orthorhombic Ga$_{4}$GeO$_{7}$ in Pmn2$_{1}$ by r2SCAN => shear modulus 23 GPa, modulus of elasticity 59 GPa
Rb2TeS in Pnma by r2SCAN => shear modulus 10 GPa, modulus of elasticity 24 GPa
alpha-hafnium oxyphosphate by r2SCAN => shear modulus 55 GPa, modulus of elasticity 138 GPa
rhombohedral LuZrN$_{2}$ in R$\bar{3}$m by r2SCAN => shear modulus 169 GPa, modulus of elasticity 407 GPa
orthorhombic Sr$_{4}$CoSbO$_{8}$ in Cmmm by r²SCAN+U+rVV10 => shear modulus 67 GPa, modulus of elasticity 170 GPa
hexagonal Sc$_{6}$ZnTe$_{2}$ in P$\bar{6}$2m by r2SCAN => shear modulus 48 GPa, modulus of elasticity 119 GPa
orthorhombic manganous ferrite (MnFe$_{2}$O$_{4}$) in Imma by r²SCAN+U => shear modulus 71 GPa, modulus of elasticity 190 GPa
monoclinic Cs$_{5}$Bi$_{2}$Sb$_{2}$ in C2/m by r²SCAN+rVV10 => shear modulus 7 GPa, modulus of elasticity 18 GPa
cubic In$_{3}$Ga$_{5}$O$_{12}$ in Ia$\bar{3}$d by r2SCAN => shear modulus 74 GPa, modulus of elasticity 194 GPa
tetragonal lanthanum platinum borocarbide (LaPt$_{2}$B$_{2}$C) in I4/mmm by r²SCAN+rVV10 => shear modulus 84 GPa, modulus of elasticity 222 GPa
orthorhombic Ba$_{6}$IrPd$_{2}$ in Pnnm by r2SCAN => shear modulus 8 GPa, modulus of elasticity 21 GPa
CuAu-ordered Ga$_{2}$SbAs by r²SCAN+rVV10 => shear modulus 40 GPa, modulus of elasticity 99 GPa